| Compound | Symmetry | System | Theory | Remark | Result | measured |
|---|---|---|---|---|---|---|
| InCu₄La | F-43m | - | vdW-DF3-opt1 | without LO-TO splitting | highest zone-center phonon frequency 226 cm-1 | - |
| TiRu4Al3 | I4/mmm | - | r²SCAN | - | lattice constant a 4.256 Å; lattice constant c 11.97 Å; density 8.164 g/cm³; mean distance to the nearest neighbour 2.591 Å | - |
| Pb3Ge7 | R3m | - | PET-OMAD-S (machine-learned potential) | without LO-TO splitting | highest zone-center phonon frequency 276 cm-1 | - |
| CaMn2P2 | P21/m | - | PBEsol | doubtful | calculated band gap 0.00 eV | - |
| MnPt5 | Cmmm | - | PBEsol | without LO-TO splitting | highest zone-center phonon frequency 219 cm-1 | - |
| Ti₃W₆Al₂Ta | Imm2 | - | PBEsol | - | longitudinal speed of sound in a polycrystal 4.818 km/s; transverse speed of sound in a polycrystal 2.403 km/s; elastic Debye temperature 320.5 K | - |
| TiTa4NbC6 | P3m1 | - | HSE06 | - | density of states within about 0.4 eV of the Fermi level 0.261 states/eV per atom | - |
| SiC | P3m1 | +3% uniaxial strain along [11-20], other dimensions held | non-SCC DFTB (tight binding) | - | energy relative to the unstrained cell 11.99 meV/atom; uniaxial stress, positive in tension 11.18 GPa | - |
| Ba2CuAuO4 | P4/mmm | -3% biaxial strain in the (100) plane, other dimensions held | HSE06 | without LO-TO splitting | highest zone-center phonon frequency 653 cm-1 | - |
| SnMnLa₂ | R3m | - | PET-OMat-S (machine-learned potential) | not the ground state | volume 28.2 Å³/atom | - |
| ZnLiKO₂ | P3m1 | - | PBEsol+D3 | - | volume 12.2 Å³/atom | - |
| KAgTl2O2 | Cm | on the lattice of KNaTl2O2 | DD-RSH-CAM | - | calculated band gap 1.48 eV | - |
| alpha-tin monosulfide | - | - | PBEsol on HSE06 bands with spin–orbit coupling | - | electron mobility at 300 K (mean over directions) 210.7 cm²/(V s); electron mobility at 300 K (in the strained plane, on average) 206.6 cm²/(V s); electron mobility at 300 K (normal to the strained plane) 218.9 cm²/(V s); hole mobility at 300 K (in the strained plane, on average) 29.31 cm²/(V s) | electron mobility = 8.3 cm²/(V s) (polycrystal, n-type, grain-boundary scattering present), hole mobility = 90 cm²/(V s) (single crystal, 1e+18 carriers per cm³, 300 K, p-type) |
| In₄GeSb₂Se | I-42m | - | CAM-B3LYP | - | calculated band gap 2.28 eV | - |
| Zn₃CdSe₄ | R3m | -1.2% biaxial strain in the (11-20) plane | HSE06 | without LO-TO splitting | highest zone-center phonon frequency 240 cm-1 | - |
| bismuth oxyselenide (Bi₂O₂Se) | I4/mmm | +1% uniaxial strain along [100], other dimensions held | LDA | - | calculated smallest direct gap 1.185 eV | - |